Relaxed structures from a DFT study of interstitial H in amorphous In-Mg oxide (In:Mg = 5:1)

They can include metastable forms and reference structures, such as a clean host or a free molecule. Learned potentials proposed many of the starting structures, and made any amorphous part.

A periodic cell (HIn50Mg10O85, charge +1), relaxed in r2SCAN:
146
Lattice="12.3507 0 0 0 12.3507 0 0 0 12.3507" pbc="T T T"
In 5.01 0.368 0.012
O 5.54 9.346 0.013
O 0.835 11.911 0.167
In 11.742 1.138 0.415
In 2.239 6.428 0.385
In 11.772 4.319 0.526
O 3.342 4.449 0.479
In 6.908 7.893 0.596
O 8.761 6.971 0.687
O 2.026 8.589 0.689
O 9.586 0.334 0.843
O 3.71 11.136 0.803
O 5.435 6.44 0.893
O 5.475 2.169 0.983
In 8.618 2.254 1.064
In 5.637 4.247 1.122
O 7.89 4.319 1.123
O 10.661 2.774 1.404
In 8.457 10.999 1.389
O 6.474 11.957 1.386
In 10.619 7.993 1.466
O 10.732 10.169 1.49
O 10.943 5.865 1.855
In 2.107 12.235 1.9
O 7.275 9.326 2.127
In 5.258 10.321 2.151
O 0.587 4.004 2.433
O 2.308 6.249 2.445
O 12.313 0.69 2.473
In 8.919 5.644 2.479
O 2.882 1.69 2.612
In 2.718 3.945 2.579
O 0.137 8.023 2.608
In 2.235 8.518 2.78
In 5.835 1.248 2.857
O 7.776 1.938 2.884
O 4.736 4.688 2.927
Mg 0.374 5.999 2.857
Mg 5.215 6.615 2.965
O 4.449 8.542 3.061
O 1.937 10.601 3.147
In 10.862 11.718 3.273
In 11.657 2.59 3.351
O 7.3 6.603 3.448
O 9.807 7.893 3.52
O 8.899 11.083 3.512
O 4.81 11.91 3.62
O 9.732 4.183 3.872
In 8.194 9.137 4.055
In 11.645 8.333 4.449
O 10.413 1.318 4.516
O 5.193 2.395 4.47
In 3.231 1.583 4.737
In 8.52 2.546 4.662
O 2.716 3.666 4.705
Mg 4.642 4.38 4.85
O 0.169 6.218 4.793
O 11.725 10.465 4.769
H 7.909 12.315 4.905
O 2.204 8.411 4.959
O 6.412 9.769 5.079
O 5.118 6.475 5.188
In 4.493 8.556 5.239
In 1.72 10.59 5.219
In 10.917 5.109 5.29
O 1.706 0.368 5.441
O 7.315 0.588 5.385
O 12.088 3.375 5.43
In 7.325 6.298 5.5
O 7.237 4.066 5.583
In 5.403 11.703 5.613
Mg 1.474 3.973 6.144
O 8.481 8.116 6.121
O 3.741 10.414 6.065
Mg 1.378 7.153 6.295
Mg 5.792 2.513 6.364
O 11.872 8.122 6.495
O 4.407 1.019 6.584
In 11.037 2.05 6.627
In 10.988 10.746 6.739
O 9.002 2.401 6.772
O 4.793 4.144 6.812
O 9.664 5.603 6.788
O 8.907 10.976 6.76
In 7.222 9.595 7.112
O 2.038 5.503 7.208
O 0.865 10.622 7.23
Mg 5.045 6.186 7.294
O 5.286 8.361 7.299
O 11.551 0.288 7.441
In 1.521 0.393 7.526
In 8.065 0.422 7.54
In 8.13 4.244 7.512
In 10.158 7.552 7.504
O 1.735 2.578 7.625
O 7.024 6.093 7.618
O 6.195 11.423 7.658
O 2.322 8.216 7.99
O 6.601 1.936 8.144
In 3.786 9.72 8.08
In 3.446 3.777 8.29
O 11.148 3.158 8.527
O 10.785 9.466 8.463
In 4.869 0.566 8.636
In 0.558 9.135 8.728
O 3.082 11.802 8.743
O 4.276 5.723 9.04
Mg 7.542 7.251 9.114
O 9.199 0.647 9.225
In 2.199 6.387 9.178
O 0.185 7.074 9.195
O 7.636 9.242 9.186
Mg 11.183 0.182 9.426
O 0.764 0.749 9.524
O 9.505 7.209 9.491
In 0.513 2.847 9.599
O 8.069 4.083 9.567
O 4.357 2.467 9.747
O 2.071 4.244 9.906
In 9.662 2.783 10
O 4.462 9.791 10.007
In 6.476 2.626 10.198
In 9.586 9.432 10.249
O 5.894 0.077 10.49
O 1.387 9.946 10.578
In 6.392 10.325 10.577
In 11.223 6.528 10.668
O 10.828 11.087 10.732
In 2.042 11.97 10.666
O 6.939 6.922 10.901
O 10.872 1.446 10.953
In 5.01 6.093 10.963
O 3.211 7.15 11.036
Mg 9.185 0.101 11.189
O 10.228 4.703 11.259
O 8.096 1.995 11.4
O 6.06 4.332 11.381
In 2.843 2.998 11.49
In 8.179 5.276 11.553
O 8.246 10.561 11.576
O 10.961 8.378 11.687
In 3.439 9.276 11.737
O 3.098 0.998 11.788
O 0.68 2.799 11.848
O 0.421 5.879 11.954
In 12.127 10.132 12.133

A periodic cell (HIn50Mg10O85, charge +1), relaxed in HSE06:
146
Lattice="12.3507 0 0 0 12.3507 0 0 0 12.3507" pbc="T T T"
In 5.001 0.379 0.014
O 5.546 9.335 0.007
O 0.82 11.928 0.172
In 11.732 1.157 0.413
In 2.247 6.41 0.388
In 11.757 4.331 0.528
O 3.323 4.42 0.498
In 6.901 7.886 0.606
O 8.747 6.977 0.696
O 2.127 8.539 0.719
O 9.557 0.34 0.821
O 3.712 11.149 0.807
O 5.451 6.426 0.897
O 5.457 2.161 1.015
In 8.612 2.254 1.056
In 5.619 4.237 1.121
O 7.884 4.317 1.121
O 10.652 2.782 1.395
In 8.439 11.01 1.37
O 6.463 11.955 1.377
In 10.614 8.007 1.467
O 10.725 10.179 1.474
O 10.925 5.883 1.853
In 2.092 12.213 1.911
O 7.266 9.336 2.119
In 5.251 10.325 2.146
O 0.566 3.999 2.437
O 2.285 6.226 2.445
O 12.271 0.685 2.466
In 8.912 5.64 2.471
O 2.828 1.669 2.634
In 2.697 3.95 2.596
O 0.136 8.038 2.607
Mg 0.355 6.008 2.846
In 2.242 8.502 2.796
In 5.86 1.238 2.868
O 7.785 1.951 2.884
O 4.724 4.689 2.925
Mg 5.233 6.607 2.969
O 4.462 8.543 3.075
O 1.943 10.59 3.163
In 11.646 2.588 3.344
In 10.851 11.714 3.281
O 7.315 6.593 3.456
O 9.805 7.945 3.509
O 8.898 11.089 3.485
O 4.855 11.9 3.628
O 9.731 4.202 3.879
In 8.188 9.157 4.04
In 11.636 8.343 4.441
O 10.411 1.34 4.514
O 5.193 2.386 4.467
In 3.238 1.581 4.737
In 8.525 2.565 4.658
O 2.715 3.652 4.709
Mg 4.641 4.368 4.846
O 0.145 6.232 4.775
O 11.708 10.469 4.776
H 7.911 12.323 4.922
O 2.22 8.408 4.965
O 6.432 9.764 5.091
O 5.131 6.474 5.19
In 4.509 8.552 5.241
In 1.739 10.579 5.233
In 10.931 5.1 5.291
O 7.321 0.594 5.396
O 12.089 3.371 5.442
O 1.75 0.346 5.465
In 7.316 6.306 5.499
O 7.254 4.08 5.59
In 5.407 11.697 5.624
O 8.481 8.111 6.126
O 3.758 10.398 6.072
Mg 1.483 3.957 6.157
Mg 1.363 7.152 6.283
Mg 5.794 2.507 6.366
O 11.863 8.114 6.479
O 4.425 1.008 6.585
In 11.029 2.05 6.625
In 10.998 10.75 6.748
O 9.007 2.415 6.761
O 4.785 4.136 6.808
O 9.708 5.599 6.803
O 8.919 10.982 6.784
In 7.235 9.597 7.112
O 2.01 5.508 7.205
O 0.865 10.616 7.23
Mg 5.061 6.173 7.291
O 5.29 8.357 7.29
O 11.56 0.294 7.43
In 1.528 0.381 7.534
In 8.062 0.425 7.539
In 8.166 4.264 7.5
In 10.157 7.559 7.489
O 1.757 2.568 7.634
O 7.04 6.093 7.613
O 6.206 11.418 7.654
O 2.322 8.224 8.003
O 6.601 1.919 8.146
In 3.799 9.704 8.08
In 3.463 3.762 8.299
O 11.155 3.131 8.54
O 10.804 9.461 8.455
In 4.876 0.559 8.641
In 0.567 9.137 8.74
O 3.087 11.799 8.751
O 4.277 5.715 9.027
Mg 7.56 7.246 9.114
O 9.194 0.678 9.213
In 2.209 6.383 9.16
O 0.213 7.087 9.234
O 7.627 9.237 9.184
Mg 11.172 0.212 9.415
O 0.762 0.748 9.522
O 8.082 4.082 9.549
O 9.524 7.232 9.476
In 0.529 2.844 9.579
O 4.382 2.464 9.736
O 2.083 4.224 9.903
In 9.662 2.786 10.003
O 4.458 9.763 10.008
In 6.485 2.654 10.171
In 9.575 9.435 10.222
O 5.867 0.04 10.5
O 1.355 9.962 10.6
In 6.385 10.316 10.58
In 11.232 6.553 10.68
O 10.793 11.1 10.693
In 2.032 11.969 10.667
In 5.023 6.085 10.942
O 6.946 6.904 10.895
O 10.854 1.446 10.961
O 3.223 7.111 11.035
Mg 9.173 0.11 11.172
O 10.219 4.737 11.259
O 8.08 2.019 11.393
O 6.054 4.332 11.384
In 2.812 2.994 11.503
In 8.176 5.276 11.569
O 8.242 10.556 11.562
O 10.946 8.398 11.688
In 3.46 9.252 11.738
O 3.102 1.002 11.753
O 0.657 2.811 11.833
O 0.411 5.89 11.984
In 12.059 10.19 12.106

A periodic cell (HIn50Mg10O85, charge -1), relaxed in r2SCAN:
146
Lattice="12.3507 0 0 0 12.3507 0 0 0 12.3507" pbc="T T T"
O 5.535 9.215 0.084
O 0.821 12.004 0.167
In 11.628 1.176 0.437
In 2.45 6.413 0.442
In 11.826 4.322 0.606
O 3.073 4.358 0.561
O 8.791 7.034 0.615
O 9.536 0.395 0.718
O 7.846 4.32 0.658
O 4.996 6.431 0.684
O 2.065 8.579 0.684
O 3.694 11.156 0.724
In 8.472 2.238 0.917
In 6.774 7.643 0.878
O 5.498 2.206 0.972
In 5.635 4.326 1.062
In 8.486 11.021 1.344
O 6.501 11.964 1.3
O 10.518 2.844 1.39
O 10.751 10.23 1.536
In 10.559 8.042 1.565
O 10.905 5.898 1.915
In 2.088 12.246 1.878
O 7.301 9.317 2.129
In 5.287 10.319 2.06
In 8.887 5.399 2.217
O 12.24 0.768 2.476
In 2.644 3.669 2.505
O 0.539 4.039 2.506
O 6.951 6.195 2.625
O 2.442 6.408 2.553
O 2.92 1.562 2.717
O 0.095 8.048 2.655
O 7.673 2.103 2.794
O 4.606 4.544 2.833
Mg 4.529 6.512 2.824
In 2.183 8.615 2.769
In 5.757 1.282 2.86
Mg 0.446 6.042 2.883
O 4.43 8.583 3.027
O 1.851 10.651 3.145
In 11.484 2.656 3.352
O 8.912 11.209 3.414
In 10.901 11.752 3.374
O 9.731 8.014 3.637
O 4.955 11.814 3.576
O 9.64 4.093 3.792
In 8.211 9.361 4.046
O 5.037 2.361 4.465
In 11.613 8.332 4.526
O 10.385 1.279 4.566
O 2.603 3.699 4.634
In 8.454 2.336 4.681
Mg 4.532 4.305 4.782
In 7.17 6.098 4.785
O 0.067 6.238 4.811
O 11.716 10.458 4.832
In 3.102 1.639 4.938
O 2.207 8.447 4.95
O 4.99 6.409 4.998
In 10.694 5.196 5.188
In 4.581 8.56 5.184
O 6.528 9.744 5.176
In 1.755 10.569 5.254
O 1.635 0.295 5.439
O 11.927 3.459 5.37
O 7.231 3.994 5.479
O 7.119 0.897 5.595
In 5.508 11.76 5.584
Mg 1.312 4.066 6.009
O 3.82 10.407 6.026
Mg 5.854 2.424 6.303
Mg 1.393 7.205 6.273
O 4.365 0.963 6.611
O 11.966 8.202 6.563
In 11.087 2.091 6.665
O 4.811 4.103 6.725
H 8.296 7.267 6.721
O 8.946 10.944 6.743
In 11.018 10.677 6.833
O 9.056 2.494 6.85
O 8.781 8.097 6.904
O 1.94 5.508 7.143
O 9.983 5.502 7.062
O 1.826 2.515 7.211
Mg 5.165 6.127 7.182
O 5.318 8.306 7.23
In 7.278 9.607 7.216
O 0.906 10.641 7.282
O 11.568 0.279 7.447
In 8.076 0.445 7.441
In 8.161 4.398 7.377
In 1.538 0.408 7.545
O 7.075 6.129 7.624
O 6.206 11.383 7.651
In 10.599 7.339 7.883
O 2.339 8.214 7.995
In 3.866 9.692 8.043
In 3.341 3.712 8.091
O 6.611 1.919 8.204
In 4.908 0.506 8.628
O 11.212 3.105 8.57
O 10.904 9.433 8.629
In 0.683 9.211 8.809
O 3.1 11.73 8.786
O 4.227 5.683 8.878
O 9.232 0.568 9.149
In 2.184 6.329 9.092
Mg 7.632 7.285 9.091
O 0.132 7.079 9.186
O 7.669 9.249 9.296
Mg 11.234 0.195 9.427
O 0.825 0.829 9.535
O 4.271 2.385 9.53
O 8.067 4.171 9.56
In 9.523 2.664 9.773
O 1.998 4.153 9.813
O 9.545 7.131 9.794
In 0.311 2.85 9.989
O 4.543 9.537 9.972
In 6.401 2.8 10.096
In 9.623 9.431 10.343
O 5.802 12.242 10.489
O 1.437 10.016 10.648
In 6.389 10.21 10.695
In 2.1 12.062 10.707
In 4.969 6.16 10.768
O 10.845 11.15 10.784
O 10.886 1.563 10.885
In 11.437 6.605 10.893
O 6.911 6.82 10.872
O 3.095 7.117 10.916
Mg 9.12 0.081 11.108
O 7.977 1.921 11.235
O 10.48 4.733 11.237
In 3.171 3.122 11.301
O 5.31 4.137 11.285
In 8.528 5.526 11.311
O 8.277 10.579 11.592
In 3.428 9.255 11.689
O 3.138 1.122 11.8
O 11.041 8.452 11.795
O 0.667 2.778 12.055
O 0.53 5.95 12.202
In 12.148 10.208 12.199
In 5.036 0.41 12.334

A periodic cell (HIn50Mg10O85, charge -1), relaxed in HSE06:
146
Lattice="12.3507 0 0 0 12.3507 0 0 0 12.3507" pbc="T T T"
O 5.536 9.206 0.08
O 0.805 12.018 0.177
In 11.614 1.203 0.447
In 2.48 6.389 0.442
O 3.061 4.33 0.557
In 11.82 4.342 0.611
O 8.774 7.051 0.617
O 9.527 0.408 0.707
O 7.846 4.329 0.654
O 5.025 6.406 0.673
O 2.18 8.525 0.709
O 3.694 11.17 0.731
In 8.484 2.254 0.905
In 6.766 7.635 0.893
O 5.472 2.196 0.991
In 5.636 4.316 1.06
In 8.476 11.039 1.327
O 6.486 11.96 1.289
O 10.509 2.867 1.396
O 10.721 10.241 1.523
In 10.554 8.062 1.566
O 10.888 5.925 1.908
In 2.073 12.219 1.883
O 7.282 9.329 2.114
In 5.274 10.319 2.05
In 8.886 5.409 2.205
O 12.186 0.77 2.483
In 2.63 3.654 2.503
O 0.526 4.045 2.509
O 6.967 6.187 2.635
O 2.442 6.399 2.555
O 0.098 8.071 2.643
O 2.852 1.548 2.719
O 7.699 2.096 2.784
O 4.593 4.535 2.818
Mg 4.52 6.5 2.838
In 2.193 8.6 2.78
In 5.804 1.259 2.854
Mg 0.438 6.059 2.863
O 4.443 8.584 3.049
O 1.872 10.637 3.156
In 11.469 2.671 3.352
O 8.895 11.217 3.391
In 10.865 11.778 3.402
O 9.743 8.072 3.632
O 5 11.806 3.58
O 9.643 4.128 3.8
In 8.192 9.372 4.006
O 5.045 2.337 4.437
In 11.622 8.356 4.511
O 10.366 1.313 4.568
O 2.606 3.665 4.628
In 8.443 2.368 4.682
Mg 4.538 4.283 4.763
In 7.184 6.129 4.793
O 0.038 6.263 4.782
O 11.69 10.474 4.837
In 3.121 1.619 4.917
O 4.988 6.403 4.995
O 2.185 8.451 4.954
In 10.712 5.194 5.2
In 4.616 8.549 5.193
O 6.559 9.741 5.195
In 1.777 10.558 5.263
O 11.931 3.457 5.381
O 1.684 0.272 5.459
O 7.224 3.995 5.478
O 7.134 0.9 5.59
In 5.518 11.759 5.588
Mg 1.332 4.033 6.018
O 3.839 10.382 6.028
Mg 5.853 2.418 6.292
Mg 1.367 7.203 6.264
O 11.936 8.192 6.549
O 4.383 0.952 6.6
H 8.402 7.326 6.563
In 11.075 2.1 6.673
O 4.775 4.075 6.703
O 9.058 2.518 6.85
In 11.026 10.67 6.846
O 8.958 10.947 6.778
O 1.893 5.511 7.14
O 9.985 5.517 7.056
O 8.738 8.056 7.105
O 1.829 2.501 7.233
Mg 5.156 6.081 7.177
O 5.322 8.304 7.231
In 7.285 9.625 7.229
O 0.898 10.632 7.283
O 11.568 0.285 7.431
In 8.073 0.454 7.432
In 8.162 4.412 7.371
In 1.533 0.4 7.548
O 6.216 11.394 7.641
O 7.002 6.031 7.728
In 10.632 7.323 7.915
O 2.332 8.22 8.015
In 3.872 9.674 8.04
In 3.344 3.686 8.096
O 6.611 1.908 8.203
In 4.911 0.501 8.626
O 11.225 3.08 8.588
O 10.928 9.427 8.638
In 0.693 9.221 8.829
O 3.097 11.737 8.78
O 4.197 5.651 8.866
Mg 7.671 7.295 9.022
O 9.224 0.589 9.136
In 2.184 6.319 9.079
O 0.146 7.084 9.215
O 7.656 9.267 9.311
Mg 11.22 0.212 9.412
O 0.814 0.812 9.536
O 4.302 2.387 9.52
O 8.106 4.149 9.57
In 9.528 2.65 9.768
O 2.006 4.118 9.818
O 9.571 7.152 9.813
In 0.324 2.829 9.997
O 4.53 9.564 9.973
In 6.425 2.808 10.079
In 9.606 9.426 10.328
O 5.78 12.226 10.495
In 4.998 6.14 10.728
O 1.415 10.026 10.675
In 6.385 10.21 10.706
O 10.807 11.158 10.746
In 2.092 12.057 10.704
O 6.922 6.811 10.826
O 10.872 1.554 10.891
In 11.459 6.638 10.929
O 3.124 7.079 10.906
Mg 9.114 0.089 11.099
O 7.965 1.92 11.24
In 3.216 3.124 11.285
O 5.32 4.125 11.279
O 10.484 4.794 11.269
In 8.532 5.55 11.3
O 8.275 10.583 11.59
In 3.446 9.23 11.68
O 3.14 1.125 11.755
O 11.039 8.479 11.803
O 0.615 2.788 12.06
O 0.54 5.97 12.239
In 12.071 10.274 12.179
In 5.023 0.414 12.332

A periodic cell (HIn50Mg10O85, charge -1), relaxed in r2SCAN:
146
Lattice="12.3507 0 0 0 12.3507 0 0 0 12.3507" pbc="T T T"
O 5.466 9.365 0.017
O 0.81 11.913 0.093
In 11.581 1.038 0.237
In 2.194 6.466 0.372
O 3.262 4.452 0.528
In 11.749 4.316 0.569
O 1.836 8.708 0.56
O 9.474 0.371 0.677
In 6.828 7.964 0.706
O 3.678 11.17 0.74
O 5.306 6.505 0.905
O 8.636 6.976 0.907
O 5.521 2.224 0.981
In 8.546 2.259 1.011
In 5.598 4.314 1.174
O 7.854 4.328 1.194
O 10.619 2.739 1.287
In 8.461 11 1.372
O 6.456 11.999 1.372
O 10.797 10.214 1.514
In 10.477 8.031 1.619
In 2.067 12.342 1.753
O 10.883 5.841 1.949
In 5.231 10.396 2.138
O 12.288 0.764 2.322
O 7.228 9.36 2.266
O 0.593 4.037 2.426
O 2.395 6.437 2.431
O 0.069 7.982 2.53
O 2.889 1.692 2.582
In 2.689 3.824 2.58
In 8.936 5.456 2.723
In 2.068 8.744 2.671
Mg 4.455 6.683 2.839
In 5.878 1.276 2.872
O 7.807 1.956 2.875
Mg 0.398 6.029 2.859
O 4.627 4.729 2.957
O 4.216 8.729 3.003
O 1.787 10.786 3.063
In 11.025 11.682 3.229
In 11.61 2.555 3.313
O 8.982 11.367 3.357
H 6.768 7.862 3.459
O 4.796 11.974 3.637
O 9.859 8.246 3.695
O 9.945 3.849 3.905
O 6.273 7.213 3.999
O 5.116 2.454 4.405
In 11.865 8.33 4.527
In 8.532 9.693 4.46
O 10.54 1.184 4.584
In 3.262 1.524 4.723
In 8.586 2.225 4.742
O 2.647 3.606 4.712
O 0.229 6.201 4.821
O 1.737 8.543 4.803
O 11.792 10.516 4.774
Mg 4.477 4.425 4.897
In 4.809 8.538 5.127
O 6.522 9.917 5.12
In 1.747 10.643 5.177
In 11.004 5.015 5.277
In 7.866 6.257 5.302
O 4.044 6.546 5.373
O 1.71 0.393 5.459
O 12.162 3.293 5.468
O 7.388 3.925 5.524
O 7.132 0.857 5.636
In 5.495 11.758 5.624
O 3.805 10.318 5.938
Mg 2.099 6.94 5.99
Mg 1.487 3.85 6.213
O 8.554 8.14 6.22
Mg 5.906 2.437 6.251
O 8.938 10.838 6.421
O 4.39 1.016 6.61
In 11.108 1.978 6.639
O 11.742 8.361 6.581
In 11.032 10.657 6.741
O 4.907 4.113 6.798
O 9.731 5.573 6.751
O 9.101 2.298 6.936
Mg 5.098 6.211 7.205
O 5.402 8.34 7.235
In 7.23 9.544 7.191
O 1.006 10.629 7.231
O 2.093 5.354 7.253
In 8.116 4.193 7.449
O 7.094 6.1 7.425
O 11.561 0.21 7.472
In 8.08 0.346 7.485
In 10.169 7.54 7.541
In 1.581 0.346 7.558
O 1.804 2.51 7.689
O 6.183 11.36 7.709
O 2.426 8.127 7.853
In 3.845 9.699 7.977
O 6.643 1.954 8.231
In 3.524 3.788 8.273
O 11.202 3.264 8.519
In 0.63 9.059 8.578
O 10.871 9.577 8.606
In 4.943 0.593 8.656
O 3.168 11.796 8.783
O 4.359 5.765 9.015
In 2.238 6.37 9.125
Mg 7.602 7.143 9.088
O 7.689 9.166 9.216
O 9.097 12.153 9.156
O 0.259 7.085 9.259
Mg 11.131 12.346 9.418
O 0.735 0.704 9.527
In 0.554 2.811 9.55
O 8.086 4.258 9.534
O 9.556 7.158 9.486
O 4.379 2.506 9.795
O 2.107 4.254 9.898
O 4.523 9.56 9.908
In 9.76 3.107 10.067
In 6.486 2.825 10.154
In 9.606 9.59 10.282
O 1.472 9.928 10.481
In 6.383 10.255 10.543
O 5.855 12.323 10.519
O 10.707 1.442 10.729
In 11.243 6.618 10.71
In 2.045 11.971 10.656
O 6.966 7.008 10.935
O 10.927 11.111 10.949
In 5.028 6.205 10.95
O 3.175 7.151 11.04
Mg 9.011 0.157 11.079
O 8.101 2.092 11.27
O 10.191 4.812 11.344
O 6.064 4.446 11.435
In 2.799 3.033 11.488
In 3.385 9.309 11.643
O 8.189 10.507 11.631
In 8.166 5.415 11.716
O 3.062 1.042 11.824
O 0.591 2.781 11.775
O 10.862 8.37 11.789
O 0.389 5.874 12.005
In 12.246 9.994 12.189
In 5.006 0.421 12.349

A periodic cell (HIn50Mg10O85, charge -1), relaxed in HSE06:
146
Lattice="12.3507 0 0 0 12.3507 0 0 0 12.3507" pbc="T T T"
O 0.811 11.932 0.094
In 11.571 1.038 0.23
In 2.184 6.466 0.368
O 3.232 4.435 0.536
In 11.743 4.325 0.572
O 1.859 8.702 0.561
O 9.458 0.375 0.673
In 6.808 7.964 0.72
O 3.678 11.19 0.743
O 5.319 6.488 0.91
O 8.621 6.997 0.926
O 5.476 2.224 1.009
In 8.555 2.267 1.017
In 5.585 4.307 1.177
O 7.848 4.333 1.222
O 10.621 2.743 1.27
In 8.414 11.027 1.363
O 6.432 12.007 1.36
O 10.844 10.211 1.507
In 10.48 8.047 1.626
In 2.053 12.321 1.767
O 10.87 5.851 1.943
In 5.211 10.403 2.132
O 7.191 9.383 2.234
O 12.257 0.756 2.316
O 0.582 4.032 2.429
O 2.385 6.45 2.416
O 0.066 7.982 2.538
O 2.845 1.669 2.607
In 2.675 3.796 2.584
In 8.941 5.466 2.741
In 2.065 8.734 2.673
Mg 4.439 6.677 2.837
In 5.881 1.273 2.874
O 7.809 1.936 2.87
Mg 0.39 6.032 2.857
O 4.598 4.721 2.951
O 4.212 8.731 3.009
O 1.801 10.772 3.075
In 11.03 11.655 3.214
In 11.594 2.547 3.302
O 8.997 11.34 3.329
H 6.758 7.864 3.465
O 4.832 11.965 3.643
O 9.867 8.29 3.695
O 9.954 3.847 3.896
O 6.271 7.215 4.003
O 5.114 2.445 4.4
In 11.865 8.333 4.529
In 8.55 9.715 4.489
O 10.531 1.195 4.577
In 3.269 1.522 4.737
In 8.581 2.22 4.737
O 2.643 3.59 4.712
O 0.204 6.205 4.813
O 1.727 8.54 4.804
O 11.792 10.521 4.777
Mg 4.467 4.413 4.893
In 4.827 8.535 5.125
O 6.541 9.91 5.133
In 1.756 10.628 5.187
In 11.008 5 5.267
In 7.877 6.27 5.296
O 4.047 6.556 5.379
O 1.75 0.366 5.481
O 12.159 3.287 5.485
O 7.398 3.901 5.529
O 7.145 0.844 5.636
In 5.508 11.75 5.628
O 3.817 10.299 5.942
Mg 2.114 6.946 5.994
Mg 5.916 2.43 6.248
Mg 1.49 3.846 6.218
O 8.553 8.137 6.233
O 8.957 10.825 6.426
O 4.414 1.002 6.604
In 11.098 1.966 6.628
O 11.722 8.371 6.578
O 9.754 5.57 6.74
In 11.048 10.652 6.75
O 4.899 4.107 6.791
O 9.105 2.287 6.928
Mg 5.113 6.2 7.2
O 5.412 8.339 7.232
In 7.233 9.537 7.202
O 1.002 10.623 7.237
O 2.089 5.358 7.251
In 8.153 4.2 7.425
O 7.11 6.093 7.411
O 11.564 0.211 7.466
In 8.075 0.347 7.489
In 10.165 7.535 7.526
In 1.58 0.338 7.564
O 1.82 2.506 7.688
O 6.196 11.353 7.703
O 2.427 8.136 7.866
In 3.858 9.684 7.973
O 6.642 1.92 8.24
In 3.533 3.785 8.272
O 11.199 3.244 8.535
In 0.636 9.063 8.593
O 10.885 9.578 8.615
In 4.947 0.588 8.657
O 3.165 11.812 8.781
O 4.362 5.765 9.011
In 2.251 6.369 9.115
Mg 7.628 7.131 9.092
O 7.692 9.163 9.227
O 9.094 12.153 9.155
O 0.295 7.104 9.302
Mg 11.122 0.021 9.416
O 0.73 0.715 9.521
In 0.564 2.815 9.528
O 8.095 4.227 9.494
O 9.579 7.139 9.456
O 4.405 2.524 9.781
O 2.114 4.244 9.887
O 4.513 9.577 9.903
In 6.501 2.842 10.132
In 9.768 3.13 10.084
In 9.607 9.637 10.269
O 1.476 9.947 10.496
In 6.376 10.251 10.549
O 5.832 12.303 10.525
In 2.036 11.985 10.649
O 10.682 1.45 10.74
In 11.243 6.643 10.713
In 5.043 6.19 10.941
O 6.975 6.984 10.933
O 10.939 11.127 10.941
Mg 8.996 0.185 11.074
O 3.195 7.127 11.05
O 8.088 2.117 11.287
O 10.168 4.839 11.349
O 6.078 4.443 11.444
In 2.775 3.039 11.487
In 3.383 9.297 11.632
O 8.185 10.524 11.623
O 3.069 1.056 11.777
O 0.574 2.797 11.752
In 8.163 5.429 11.767
O 10.853 8.388 11.783
O 0.373 5.882 12.018
In 12.239 10.014 12.18
In 4.993 0.435 12.343
O 5.453 9.348 12.347
